Calculated properties

formula, system, theory, remark, result
amorphous Ga-Zn oxide (Ga:Zn = 1:1), "Zn atom (bonded to 4 O; 3.81 Å from the defect) at interstitial H (charge +1; as a hydroxyl; nearest metals Zn at 2.5 Å, Ga at 2.5 Å, Zn at 2.5 Å, Zn at 2.6 Å and Ga at 2.8 Å)", r²SCAN, such values missed their lab check; a learned potential made the glass; includes a lasting rearrangement of the glass, nuclear quadrupole coupling constant C_Q of ⁶⁷Zn 16.5 MHz; asymmetry parameter of the nuclear quadrupole interaction 0.66
elementary step RuH2(PF3)4(ads) + H(ads) → RuH(PF3)4(ads) + H2(ads) on Al-terminated RuAl(100) at a precoverage of 13.6 H nm⁻², surface cell area 1.61 nm², rev-vdW-DF2, this method missed its lab check on clean surfaces' barriers; the clean surface's value is doubtful; the clean surface's cell may differ in width, "change in transition-state energy from the clean surface, with both energies relative to the gas -0.62 eV"
defect complex of N_O and H near the interface of amorphous HfO2 on amorphous InGaZn4O7, "in the amorphous InGaZn4O7, 0.5 Å away from interface 1", r²SCAN, one site in one model; the passivant doesn't stay bonded at the defect; its depth differs with its charge; this method missed its lab check, "length of the O-H bond, charge +6 1.011 angstrom; ωe of the O-H stretch, charge state +6 2857 cm^-1; harmonic vibrational frequency of the O-D stretch, charge +6 2080 cm^-1"
adsorbed methanol (MeOH) on the bare (110) facet of GaP, associative (non-dissociative) adsorption at 0.80 nm⁻², RPBE-D3//r²SCAN+rVV10, the same calculation in r2SCAN+rVV10 missed its lab check, E_ads (negative for stable adsorption) -0.85 eV